Pt4TiS3Se7 (P3m1, No. 156), neutral Se-on-S antisite (Se_S) (site 3 of 3), cell size N_atoms = 45 by r²SCAN (remark: doubtful: the average over energy may be far from the value at the Fermi level itself, and can even change the other way) -> average DOS within approximately ±0.4 eV of the Fermi level 0.203 states/eV per atom